Crystal & Symmetry & Case & Method & Remark & Result \\
\hline
BaCrFeP$_2$O$_8$ & #146 & - & DFT-PBEsol & - & density of states within about 0.4 eV of the Fermi level 0.219 states/eV per atom; spin polarisation near the Fermi level -87.78 %; largest spin moment on one atom 3.301 μB \\
Zn$_3$GeO & #221 & - & DFT-r2SCAN & - & formation energy -0.12 eV/atom \\
CS$_2$ (carbon disulfide) & #62 & 1.5 GPa & r2SCAN+D3(BJ) & - & volume 22.5 Å³/atom \\
Sr$_2$CaBi$_2$ & #36 & +3% (001) biaxial strain & DFT-r2SCAN & doubtful: it relaxed to a cell whose proportions differ from the given one's by over 8% & volume 39.1 Å³/atom \\